Task: estimate the r2SCAN result for Li2P2S6 in C2/m.
Answer: total magnetic moment per atom 0.00 μB/atom

Q: What does r2SCAN give for CuMo3S3 (copper molybdenum sulfide) in P63/mmc?
A: The total magnetic moment per atom is 0.00 μB/atom.

Task: estimate the r2SCAN result for Fe12ZnN4 in Im-3.
Answer: total magnetic moment per atom 0.68 μB/atom

Task: estimate the r2SCAN result for LiMnPdSi in F-43m.
Answer: total magnetic moment per atom 1.03 μB/atom

Task: estimate the PBE result for CaMn6P4 (calcium manganese phosphide) in P-6m2.
Answer: total magnetic moment per atom 0.00 μB/atom

Task: estimate the r2SCAN result for intermetallic BaInSn in P3m1.
Answer: total magnetic moment per atom 0.00 μB/atom

Q: What does r²SCAN+rVV10 give for SbAs2Te3I3 in C2/m?
A: The total magnetic moment per atom is 0.00 μB/atom.

Q: What does r2SCAN give for intermetallic Mg2Cd3Pb4 in P4/nmm?
A: The total magnetic moment per atom is 0.00 μB/atom.